formula  symmetry  case  functional  remark  result
Ti₂MoAl₃  -  (100) slab, roughly 8 angstroms thick, using the ordered phase's crystallographic axes, outermost aluminum atoms replaced by gallium  DFT-PBEsol  -  density of states N(E) averaged over approximately EF ± 0.2 eV 0.570 states/eV per atom
(110)-oriented tetragonal IrRhCoAl₃ surface  P4mm, #99  4.2 Å slab  DFT-PBEsol  doubtful  density of states N(E) averaged over approximately EF ± 0.2 eV 0.976 states/eV per atom
Zr2AuAg  P4/mmm  (110) surface, 6.5 Å film  r2SCAN+SOC  -  density of states N(E) averaged over approximately EF ± 0.2 eV 0.977 states/eV per atom
(100)-oriented tetragonal La₄Ag₃Sn surface  I4/mmm, #139  8.1 Å slab  DFT-PBEsol  -  density of states N(E) averaged over approximately EF ± 0.2 eV 1.096 states/eV per atom
trigonal Co₃PdNi₂  P3m1, #156  -  DFT-PBEsol  -  density of states N(E) averaged over approximately EF ± 0.2 eV 1.064 states/eV per atom; spin polarization near the Fermi level -68.70 %; shear modulus (VRH average) 109.4 GPa; modulus of elasticity (Hill average) 282.8 GPa; elastic constant C11 405.9 GPa; elastic constant C12 154.3 GPa
Ni5Si  Pmmn  (001) surface, 9.8 Å film  MS-PBEl  -  density of states N(E) averaged over approximately EF ± 0.2 eV 0.836 states/eV per atom; spin polarization near the Fermi level -37.85 %; largest atomic spin magnetic moment 0.669 μ_B
MgYAl  -  (10-10) film, about 9 Å thick  DFT-PBEsol  -  density of states N(E) averaged over approximately EF ± 0.2 eV 1.019 states/eV per atom
tetragonal Au₂Sn  I4/mmm, #139  -  WC  -  density of states N(E) averaged over approximately EF ± 0.2 eV 0.290 states/eV per atom; mean Fermi speed 10.72 10⁵ m/s
(010)-oriented monoclinic Rh₂CuAl₈ surface  C2/m, #12  20.4 Å slab  DFT-HSE06  -  density of states N(E) averaged over approximately EF ± 0.2 eV 0.282 states/eV per atom
rhombohedral ordered In₀.₈Ga₀.₂As₀.₂Sb₀.₈  R3m, #160  -  DFT-r2SCAN  -  density of states N(E) averaged over approximately EF ± 0.2 eV 0.033 states/eV per atom
Nb2WS4Se2  Cm  -  r2SCAN+D3(BJ)  -  density of states N(E) averaged over approximately EF ± 0.2 eV 0.617 states/eV per atom
(001)-oriented orthorhombic LaPt₂Ge surface  Pnma, #62  8.8 Å slab  DFT-PBEsol  -  density of states N(E) averaged over approximately EF ± 0.2 eV 0.405 states/eV per atom
TiIr2Ga  I4/mmm  -  DFT-PBEsol  -  density of states N(E) averaged over approximately EF ± 0.2 eV 0.254 states/eV per atom; mean Fermi speed 7.353 10⁵ m/s; shear modulus (VRH average) 113.2 GPa; modulus of elasticity (Hill average) 295.8 GPa; elastic constant C11 366.0 GPa; elastic constant C12 205.6 GPa
Hf2TiMoN2  Amm2  -  DFT-PBEsol  -  density of states N(E) averaged over approximately EF ± 0.2 eV 0.544 states/eV per atom
hexagonal TiCu₂Al  P6₃/mmc, #194  -  DFT-r2SCAN  -  density of states N(E) averaged over approximately EF ± 0.2 eV 0.402 states/eV per atom
BaAg2  P6/mmm  -  r2SCAN+SOC  -  density of states N(E) averaged over approximately EF ± 0.2 eV 0.384 states/eV per atom; mean Fermi speed 6.088 10⁵ m/s
KPtF6  -  (11-20) film, about 7 Å thick  DFT-r2SCAN  doubtful: the average over energy may be far from the value at the Fermi level itself, and can even change the other way  density of states N(E) averaged over approximately EF ± 0.2 eV 1.618 states/eV per atom
Sc2SbTe  P4/mmm  (110) surface, 14.5 Å film  DFT-HSE06  -  density of states N(E) averaged over approximately EF ± 0.2 eV 0.416 states/eV per atom
(100)-oriented orthorhombic V₅Ir surface  Cmmm, #65  8.5 Å slab  vdW-DF2  -  density of states N(E) averaged over approximately EF ± 0.2 eV 1.036 states/eV per atom
Ni6ZnGa8  R-3  (10-11) surface, 11.1 Å film  DFT-PBEsol  -  density of states N(E) averaged over approximately EF ± 0.2 eV 0.437 states/eV per atom
(001)-oriented orthorhombic LaPdSn₂ surface  Cmcm, #63  4.6 Å slab  optB88-vdW  -  density of states N(E) averaged over approximately EF ± 0.2 eV 0.932 states/eV per atom
trigonal VMo₃Ga₂C₂  P3m1, #156  -  SG4  -  density of states N(E) averaged over approximately EF ± 0.2 eV 0.674 states/eV per atom
(110)-oriented orthorhombic BaGa₂Al₄ surface  Cmmm, #65  8.6 Å slab  MGGAC  doubtful  density of states N(E) averaged over approximately EF ± 0.2 eV 0.304 states/eV per atom
(10-10)-oriented hexagonal YSc₂Al₆ surface  P6/mmm, #191  6.7 Å slab  DFT-PBEsol  doubtful  density of states N(E) averaged over approximately EF ± 0.2 eV 0.720 states/eV per atom